Computed values

ordered CdS<sub>0.6</sub>Te<sub>0.4</sub> in I-4m2 was studied in DFT-LDA (remark: without LO-TO splitting), where its highest Γ-point phonon frequency equals 287 cm⁻¹.
Within r²SCAN, Li<sub>2</sub>O<sub>4</sub>RhTl in P2/m (remark: without LO-TO splitting) is found to have a highest Γ-point phonon frequency of 486 cm⁻¹.
ordered Ga<sub>0.5</sub>Al<sub>0.5</sub>O in R-3m was studied in rev-vdW-DF2 (remark: without LO-TO splitting), where its highest Γ-point phonon frequency equals 692 cm⁻¹.
AsCu<sub>3</sub>S<sub>4</sub> in Pmn2<sub>1</sub> (-0.5% equibiaxial strain in (100)) was studied in r²SCAN (remark: without LO-TO splitting), where its highest Γ-point phonon frequency equals 352 cm⁻¹.
La4CuZn in P4/mmm was studied in GGA-PBEsol (remark: without LO-TO splitting), where its highest Γ-point phonon frequency equals 130 cm⁻¹.
AsB<sub>3</sub>N<sub>2</sub> in P3m1 (in the B<sub>3</sub>N<sub>2</sub>P lattice) was studied in GGA-PBEsol (remark: without LO-TO splitting), where its highest Γ-point phonon frequency equals 1142 cm⁻¹.
Within PET-OMAD-S (machine-learned potential), N<sub>2</sub>ScY in P-3m1 (remark: without LO-TO splitting) is found to have a highest Γ-point phonon frequency of 610 cm⁻¹.
Co<sub>4</sub>ScZn in F-43m (under uniaxial strain of +4.5% in the [111] direction, other dimensions fixed) was studied in PET-OMat-S (machine-learned potential) (remark: without LO-TO splitting), where its highest Γ-point phonon frequency equals 316 cm⁻¹.